Computed values

compound & symmetry & case & experiment & theory & remark & formation energy E$_{f}$ [eV] \\
\hline
BaCaTi2O6 & P4mm & neutral Ti vacancy (5-fold site), 30-atom cell, from the pure elements & - & MACE-MPA-0+D3(BJ) (machine-learned potential) & doubtful: it relaxed to a cell whose proportions differ from the given one's by over 8% & 13.69 \\
trigonal NaAg$_{2}$Br$_{2}$I & P3m1 & neutral vacant I site ($\mathrm{Va_{I}}$), 24-atom cell, from the pure elements & - & MACE-MPA-0 (machine-learned potential) & - & 2.01 \\
BaTi2As2O & P4/mmm & neutral O vacancy, 24-atom cell, from the pure elements & - & DFT-PBE & doubtful: it includes the strain energy of another functional's geometry & 5.43 \\
tetragonal CoNiSi$_{4}$ & P4/mmm & neutral Si-on-Ni antisite defect ($\mathrm{Si_{Ni}}$), 24-atom cell, from the pure elements & - & DFT-PBEsol & - & 3.05 \\
MoIr & R-3m & neutral C interstitial, 32-atom cell, Ir-rich & - & SevenNet-0 (machine-learned potential) & - & 0.79 \\
triclinic Si & P-1 & neutral Si vacancy ($\mathrm{Va_{Si}}$) (site 3 of 4), 32-atom cell, from the pure elements & - & PET-OMAD-S (machine-learned potential) & - & 2.52 \\
trigonal HfTiS$_{4}$ & P-3m1 & neutral Ti-on-Hf antisite defect ($\mathrm{Ti_{Hf}}$), 24-atom cell, from the pure elements & - & PBE+D3(BJ) & - & 0.83 \\
α-Ti & P6$_{3}$/mmc & neutral Ti vacancy ($\mathrm{Va_{Ti}}$), 36-atom cell, from the pure elements & Ti (P63/mmc): vacancy formation energy 1.27 eV & DFT (r2SCAN) & - & 2.33 \\
monoclinic HfTiN$_{2}$ & P2/m & neutral vacant N site ($\mathrm{Va_{N}}$) (site 2 of 4), 24-atom cell, from the pure elements & - & DFT-PBEsol & - & 3.27 \\
ZrTi$_{3}$Te$_{4}$P$_{2}$ & - & neutral vacant Ti site ($\mathrm{Va_{Ti}}$) (site 3 of 3) in a sheet, 20-atom cell, from the pure elements & - & DFT-PBEsol & - & 3.76 \\
rock-salt PbS & - & neutral H interstitial ($\mathrm{H_{i}}$), 32-atom cell, Pb-rich & - & DFT (LDA) & doubtful: it includes the strain energy of another functional's geometry & 0.84 \\
rhombohedral SiGe & R3m & neutral vacant Ge site ($\mathrm{Va_{Ge}}$) (next to 1 Ge and 3 Si), under +2.4% of biaxial strain in the (0001) plane ({111} on the underlying cubic axes), 32-atom cell, Si-rich & - & DFT-PBEsol & - & 3.60 \\
4H-ZnS & - & neutral vacant S site ($\mathrm{Va_{S}}$) (site 2 of 2), under -1.5% of biaxial strain in the (0001) plane, 32-atom cell, Zn-rich & - & MACE-MPA-0 (machine-learned potential) & - & 1.91 \\
cubic Li$_{3}$Bi & - & neutral vacant Bi site ($\mathrm{Va_{Bi}}$), 32-atom cell, Li-rich & - & DFT-PBEsol & - & 0.87 \\
SiO2 & P1 & neutral F interstitial, 24-atom cell, O-rich & - & vdW-DF-C09 & doubtful: it includes the strain energy of another functional's geometry & 0.01 \\
Ga5BAs6 & Pmm2 & neutral Ga vacancy (site 3 of 3), 24-atom cell, from the pure elements & - & PET-MAD-S 1.6 (machine-learned potential) & - & 3.39 \\
rhombohedral Pb$_{2}$SSe & R-3m & neutral vacant S site ($\mathrm{Va_{S}}$), 28-atom cell, from the pure elements & - & DFT-PBE & doubtful & 1.78 \\
tetragonal ScNbSi$_{4}$ & I4/mmm & neutral vacant Nb site ($\mathrm{Va_{Nb}}$), 24-atom cell, from the pure elements & - & DFT-PBEsol & - & 2.15 \\
PtTe2 & P-3m1 & neutral Pt interstitial, 27-atom cell, Te-rich & - & MACE-MPA-0 (machine-learned potential) & doubtful: it includes the strain energy of another functional's geometry & 2.80 \\
rhombohedral In$_{3}$AlO$_{6}$ & R3 & neutral In-on-Al antisite defect ($\mathrm{In_{Al}}$), 40-atom cell, from the pure elements & - & MACE-MPA-0 (machine-learned potential) & - & 3.77 \\
trigonal Ga$_{2}$AlSb$_{3}$ & P3m1 & neutral Ga-on-Sb antisite defect ($\mathrm{Ga_{Sb}}$) (site 1 of 6), 36-atom cell, from the pure elements & - & PET-OMat-S (machine-learned potential) & - & 0.99 \\
monoclinic Bi$_{2}$Sb$_{2}$S$_{3}$Se$_{3}$ & Cm & neutral Sb-on-S antisite defect ($\mathrm{Sb_{S}}$) (site 2 of 3), 30-atom cell, from the pure elements & - & SevenNet-0+D3(BJ) (machine-learned potential) & - & 0.88 \\
CrMnO4 & Cmmm & neutral Mn-on-Cr antisite, 24-atom cell, from the pure elements & - & DFT-PBEsol & doubtful: it includes the strain energy of another functional's geometry & 0.60 \\
Ge$_{2}$SSe & - & neutral S-on-Se antisite defect ($\mathrm{S_{Se}}$) in a sheet, 36-atom cell, from the pure elements & - & DFT (r2SCAN) & doubtful: it includes the strain energy of another functional's geometry & -0.19 \\